Calculated properties

rhombohedral Ag3Ga2 (R-3), (10-11) surface plane, 12.0 Å film | MS-PBEl (remark: doubtful: it includes the strain energy of another functional's geometry) | surface formation energy 0.48 J/m^2
rhombohedral ZrPd4Al3 (R-3m), (10-10) surface plane, 5.0 Å film | PBEsol | surface formation energy 1.57 J/m^2
tetragonal AgCu9 (P4/mmm), (1 0 1) surface plane, 10.2 Å film | LDA (remark: doubtful: it includes the strain energy of another functional's geometry) | surface formation energy 2.09 J/m^2
rhombohedral InSbSe2 (R-3m), (11-20) surface plane, 6.2 Å film | PBEsol | surface formation energy 0.45 J/m^2